Calculated properties

Formula  Space group  Theory  Remark  Result
Rh$_{3}$Y$_{2}$Si$_{5}$  C2/c  r2SCAN  metallic, and in good metals electrons carry most of the heat  bulk over shear modulus 2.17; longitudinal sound speed 6.30 km/s; transverse sound speed 3.37 km/s; mean sound speed 3.76 km/s; Debye temperature 442 K; minimum lattice thermal conductivity 1.1 W/(m K)
La7C2Bi3  Cmmm  r2SCAN+rVV10  -  plasma frequency 2.90 eV; rms Fermi velocity 3.94 ×10⁵ m/s; resistivity times mean free path 24.1 ×10⁻¹⁶ Ω m²; lowest plasma frequency 1.24 eV; highest plasma frequency 3.46 eV; resistivity times mean free path along best axis 17.0 ×10⁻¹⁶ Ω m²
BiPd$_{12}$Hf$_{3}$  P4/mmm  r2SCAN  -  permittivity at 633 nm (ε1) 18; permittivity at 633 nm (ε2) 30
ordered SrI$_{1.5}$Br$_{0.5}$  C2/m  r2SCAN+rVV10  -  energy above hull 25 meV/atom; cohesive energy 3.68 eV/atom; density 4.24 g/cm³; formation energy with spin-orbit coupling -2.040 eV/atom
La$_{4}$Ca$_{3}$O$_{9}$  R3  r2SCAN shifted to the HSE06 gap  -  onset of direct absorption at 1 per μm 5.41 eV; calculated onset above band gap 0.49 eV; onset of direct absorption at 10 per μm 6.03 eV; direct absorption at 589 nm 0.00 per μm; efficiency of an ideal solar cell 0.5 μm thick by direct absorption 0.0 %
In$_{2}$HoCsBr$_{6}$  R3  r2SCAN+rVV10 shifted to the HSE06 gap  -  refractive index at 589 nm (across c) 2.07; refractive index at 589 nm (along c) 2.03
Hf2Zn  I4/mcm  r2SCAN  -  formation energy -0.16 eV/atom
ZnAgSrGe$_{2}$  I$\bar{4}$m2  r2SCAN  -  quadrupole coupling size (Ge) 24.6 MHz; highest NQR line (Ge) 4.06 MHz
YAg2CuF8  P-1  r2SCAN+U  -  formation energy -2.44 eV/atom
PuNa2O3  C2/c  r2SCAN shifted to the HSE06 gap  -  refractive index at 589 nm (nearly perpendicular to the ab plane) 1.79; refractive index at 589 nm (at 27° from a) 2.07; refractive index at 589 nm (at 27° from b) 2.17
C$_{24}$H$_{32}$FeN$_{8}$O$_{4}$  P$\bar{1}$  r2SCAN+rVV10  -  elastic constant (C24) -1.6 GPa; elastic constant (C25) -0.5 GPa; elastic constant (C26) -4.7 GPa; elastic constant (C34) 11.6 GPa; elastic constant (C35) 1.3 GPa; elastic constant (C36) 1.2 GPa
Ru$_{2}$BiLaO$_{7}$  Imma  HSE06  -  calculated least direct gap 1.00 eV
VCo6Ga  P4/mmm  r2SCAN  -  bulk modulus 145 GPa
spinel ZnCr2S4  Fd-3m  r2SCAN  -  other spins edge below the valence band top 0.14 eV; other spins edge above the conduction band bottom 0.61 eV
SnIn$_{2}$Ir$_{2}$RuY$_{3}$  Amm2  r2SCAN  -  states at Fermi level with spin-orbit coupling 0.67 per eV per atom
PtY$_{4}$S$_{3}$  Cmmm  r2SCAN  -  nearest neighbours (Y–Pt) 2.77 Å; nearest neighbours (Y–S) 2.80 Å
AmNaFr$_{2}$Br$_{6}$  Fm$\bar{3}$m  r2SCAN+rVV10  -  volume 36.8 Å³/atom
PaRb$_{2}$I$_{2}$Cl$_{4}$  I4/mmm  r2SCAN+rVV10  -  mean Bader basin volume (Rb) 31.3 Å³; mean Bader basin volume (Pa) 20.0 Å³; mean Bader basin volume (I) 49.9 Å³; mean Bader basin volume (Cl) 35.5 Å³
Co$_{2}$Mn$_{3}$CrP$_{6}$O$_{24}$  P1  r2SCAN+U  -  mean Bader basin volume (Co) 10.7 Å³; mean Bader basin volume (Mn) 6.9 Å³; mean Bader basin volume (Cr) 7.5 Å³; mean Bader basin volume (P) 2.8 Å³; mean Bader basin volume (O) 14.6 Å³
In5GaS7  P21/m  r2SCAN  -  formation energy -0.68 eV/atom
MnVO$_{4}$·H$_{2}$O  C2/c  r2SCAN+U  -  electron density of states mass 2.1 m_e; effective density of conduction states at 300 K 7.8e+19 per cm³; distance to the next conduction band of its spin 0.80 eV; hole mass 5.0 m_e; hole density of states mass 5.2 m_e; effective density of valence states at 300 K 3e+20 per cm³
Sn$_{2}$Pd$_{3}$Y  P6$_{3}$/mmc  r2SCAN  -  states at Fermi level with spin-orbit coupling 0.52 per eV per atom
TlCd2MnBr8  P-1  r2SCAN+U+rVV10 shifted to the HSE06 gap  -  refractive index at long wavelengths 2.57; electronic permittivity 6.59; refractive index at 589 nm 1.60; birefringence at long wavelengths 0.820; birefringence at 589 nm 0.695; onset of direct absorption at 1 per μm 0.84 eV
InAuMnTe$_{3}$  Cmcm  r2SCAN+rVV10  -  magnetisation 0.29 T; spin polarisation at Fermi level 35 %